Calculated properties

formula & system & theory & remark & result \\
\hline
non-crystalline SiOₓ of composition x = 1.5 (Si$_{44}$O$_{66}$ cell) & reaction Si-O + H2 → Si-H + H-O of one molecule with one Si-O bond, at one 1.65 Å bond picked for a low product, with the attacked Si bonded to 2 O and 2 Si, and the leaving O to 2 Si at an angle of 153° to the bond & r2SCAN+rVV10 & the glass is a bond-switching model & change in zero-point energy on forming the prereaction complex from the gas-phase molecule and the empty glass 0.10 eV; change in zero-point energy from the isolated gas molecule and empty glass to the transition state 0.10 eV; ZPE-corrected minus uncorrected reaction energy (both measured from the free gas and the empty glass) 0.23 eV \\
S adsorbed on clean ZrN(100), coverage 9.5 nm⁻² & in-plane supercell area: 0.84 nm2 & RPBE//r2SCAN+rVV10 & a rebuilt layer, which a real surface needn't reach; the slab may be too thin & work function 6.04 eV; work function change upon surface modification 3.92 eV \\